First-principles data

At the DFT-HSE06 level, H at the O position in m-zirconium dioxide (threefold-coordinated O site, -1 charge state) shows a distance from H to O (the nearest O) of 2.45 Å, a stretching force constant between H and O (the nearest O) of 1.5 eV/Å², a distance from H to O (the 2nd nearest O) of 2.59 Å, a stretching force constant between H and O (the 2nd nearest O) of 1.1 eV/Å², a distance from H to O (the 3rd nearest O) of 2.59 Å and a stretching force constant between H and O (the 3rd nearest O) of 0.8 eV/Å².

According to HISS, a Si dangling bond with three N back-bonds where P replaces the Si, near the Si3N4/Al0.25Ga0.75N interface on the polar faces (interface 2, Al0.25Ga0.75N (000-1) (N face)/amorphous Si3N4, d = 1.0 Å into the Si3N4) (remark: one site in one model; a metastable level in HSE06; the same calculation in HSE06 missed its lab check) has a transition level above valence band of Al0.25Ga0.75N (+1/0) of 2.06 eV.